First-principles data

Within BEEF-vdW on rescaled rev-vdW-DF2 geometries, a substitutional Sb impurity at a lattice site 3.0 Å beneath the (100) surface of Mo (remark: the same calculation in rev-vdW-DF2 missed its lab check on pure metals) is found to have a substitution energy E_sub with SbH3 gas minus 3/2 H2 as the Sb reservoir and solid Mo as the Mo reservoir of -0.69 eV and an energy change on moving the impurity to this site from an equivalent site 4.6 Å below the surface of -0.48 eV.

Within r2SCAN ΔSCF, a Ga atom (neighbours O at 1.82, 1.82, 1.82 and 1.95 Å; nearest metal Ga at 3.00 Å; 2.41 Å from the defect) at interstitial H (charge +1; as a hydroxyl; nearest metals Ga at 2.4 Å, Ga at 2.4 Å, Ga at 2.4 Å, Ga at 2.5 Å and Ga at 2.9 Å) in amorphous gallium-zinc oxide (5:1 Ga:Zn) (remark: not checked against measurements; a learned potential made the glass; without the cell's charged background, about 0.2 eV higher per unit of positive charge) is found to have a core-electron binding energy shift ΔCEBE of Ga 2p from the Ga mean in the defect-free film of 0.46 eV.